First-principles data

When the reaction O-[C3H9Si]* + MoCl5 → O-MoCl4* + [C3H9Si]Cl at a full inhibitor layer of (dimethylamino)trimethylsilane (bound by SiMe3(NMe2) + H* → SiC3H9* + C2H7N; 3.9 per nm²) on a-Ta₂O₅ slab with 4.7 surface OH per nm² (lateral cell area 1.27 nm², under 10 Pa of gas) is calculated with transition-state theory on rev-vdW-DF2//r²SCAN+rVV10 (remark: not checked against measurements; a higher saddle may lie on the way; an unconfirmed saddle; one patch of a glass that a learned potential made; other bonds change too; the slab has a lower form; with estimated vibrations), the lg(r_net / s⁻¹) per site, competing pathways excluded, T = 250 °C is -25.1, the lg(r_net / s⁻¹) per site, competing pathways excluded, T = 400 °C is -19.5 and the lg(r_net / s⁻¹) per site, competing pathways excluded, T = 550 °C is -15.9.
We ran transition-state theory on rev-vdW-DF2//r²SCAN+rVV10 on the reaction Ru(EtCp)(dmpd) → C14H19Ru* + H* (by C-H scission; Ru(EtCp)(dmpd) = (2,4-dimethylpentadienyl)(ethylcyclopentadienyl)ruthenium) at a full inhibitor layer of butanethiol (bound by BuSH → C4H9S* + ½ H2; 5.7 per nm²) on Ru (0001), bare (lateral cell area 1.57 nm², under 10 Pa of gas) (remark: not checked against measurements; a surface atom is drawn up, over an unknown barrier; from a constrained structure, not a true saddle; the final products' energy is unknown; with estimated vibrations) and found that its lg(r_net / s⁻¹) per site, competing pathways excluded, T = 150 °C is -59.4, its lg(r_net / s⁻¹) per site, competing pathways excluded, T = 250 °C is -48.3 and its lg(r_net / s⁻¹) per site, competing pathways excluded, T = 350 °C is -40.6.
When the reaction O-H* + MoO2Cl2 → O-MoO2Cl* + HCl at a full inhibitor layer of butylphosphonic acid (bound by BuPO3H2 + OH* → PC4H10O3* + H2O; 5.4 per nm²), less one molecule per cell, on amorphous Al2O3 with 7.2 OH per nm² (1.11 nm² cell, gas at 10 Pa) is calculated with transition-state theory on ωB97M-V//r²SCAN+rVV10 (remark: not checked against measurements; a higher saddle may lie on the way; one patch of a glass that a learned potential made; the reference layer relaxed to a lower form; the slab has a lower form; with estimated vibrations), the lg(r_net / s⁻¹) per site, competing pathways excluded, T = 250 °C is 2.6, the lg(r_net / s⁻¹) per site, competing pathways excluded, T = 400 °C is 1.7 and the lg(r_net / s⁻¹) per site, competing pathways excluded, T = 550 °C is 1.2.
When the reaction HfCl4 → HfCl3* + Cl* at a full inhibitor layer of HCOOH (bound by HCOOH + OH* → CHO2* + H2O; 6.7 per nm²), less one molecule per cell, on a-HfO₂ slab with 6.7 surface OH per nm² (lateral cell area 1.19 nm², under 10 Pa of gas) is calculated with transition-state theory on rev-vdW-DF2//r²SCAN+rVV10 (remark: not checked against measurements; from a constrained structure, not a true saddle; one patch of a glass that a learned potential made; other bonds change too; the product can fall back, so it assumes a further step that takes 1 s; with estimated vibrations), the lg(r_net / s⁻¹) per site, competing pathways excluded, T = 150 °C is -3.2, the lg(r_net / s⁻¹) per site, competing pathways excluded, T = 250 °C is -3.0 and the lg(r_net / s⁻¹) per site, competing pathways excluded, T = 350 °C is -4.0.